First-principles data

Si(111), with one OH on each top Si atom, recoil ejection of Si(OH) from the surface, kick along the outward normal to the group Si(OH) as a whole, which has 3 Si-Si bonds to the surface and whose Si lies 2.15 Å below the highest atom, 1.15 nm² cell at 0 K, one trajectory after a recoil of 7.871 eV / r2SCAN molecular dynamics / pull-back force on Si(OH) at 113.8 fs: 0.22 eV/Å